DFT results

Compound & Case & Functional & Remark & Fermi level, counted upwards from the conduction band minimum, at which the ion takes two electrons and parts into a neutral O vacancy and a distant ion (charge +1) [eV] \\
\hline
F occupying the oxygen site in a-InGaZnO$_4$ & O site, original bond lengths Ga–O 1.90 Å, Zn–O 2.13 Å, In–O 2.18 and 2.25 Å & HISS & a learned potential made the glass; not checked against measurements; one site in one model & 0.37 \\